First-principles data

DFT-r2SCAN predicts that the (100) facet of Y3Au (space group Pnma) (terminated by Y over Au) has a surface energy per unit area of 1.10 J/m^2. DFT-r2SCAN predicts that the (101) facet of Hf2Co2Ir2GaAl (space group P-4m2) (terminated by a half layer of Co over GaAl) has a WF of 4.29 eV.